Calculated properties

B3LYP-D4/C-PCM with 12 explicit outer waters run on aqueous [Ru(CN)(H2O)5]²⁺ ion, octahedral, doublet, ligand bound by 1 C; ligand, in any protonation state: cyanide finished: mean bond length from Ru to the ligand's C = 1.959 Å, mean bond length from Ru to water = 2.069 Å, number of hydrogen bonds donated to the outer waters = 10, number of hydrogen bonds accepted from the outer waters = 2